DFT results

At the r2SCAN with HSE06 band edges level, the H interstitial in Zr2HfCa3N6 (#12) shows a (+1/0) charge transition level below the CBM of 0.00 eV.
At the HSE06 level, Ti on Hf's site next to Y on Hf's site in HfZrO4 (Pc) (an ordered alloy) (remark: the host may rearrange around Ti_Hf–Y_Hf(+1)) shows a binding energy Eb ((Ti_Hf-Y_Hf) (q = +1) formed from Ti_Hf (q = +1) + Y_Hf (q = 0), positive means attraction) of 0.33 eV.
At the r²SCAN level, the (1 0 0) surface of CoGdC (#131) (half a layer of Gd2C termination above Co2C) shows a surface energy of 2.3 J m-2.
At the DD-RSH-CAM level, a substitutional K impurity at the Ba site in ZrBaN2 (#129) shows a (0/-1) charge transition level above the VBM of 0.22 eV and a (0/-1) charge transition level below the CBM of 2.15 eV.
At the HSE06 level, migration of the B_Si–V_Si pair in 4H-silicon carbide (2- charge state, unpaired electrons: 3) shows an E_mig within the (0 0 1) plane of 3.48 eV and a highest TS energy among impurity hops of 3.48 eV.
At the r²SCAN level, the vacancy-vacancy pair (V_La–V_O) in hexagonal lanthana (#164) (remark: v_La–v_O(-5) may not be converged) shows a (-3/-5) charge transition level above the VBM of 4.42 eV.
At the r²SCAN level, an isolated Co impurity in D022 titanium trialuminide (remark: it replaces Ti; with a chemical potential of -1.72 eV for the replaced atom) shows an enthalpy of dissolution of the solute from its elemental form of -0.23 eV.
At the r²SCAN level, the (0 0 1) surface of ZnPtPd (#6) (Zn termination above Pt and, on the other side, PdPt termination above Zn and Pd) shows a surface energy averaged over both terminations of 1.41 J m-2 and a mean tensile surface stress averaged over in-plane directions of 3.0 N/m.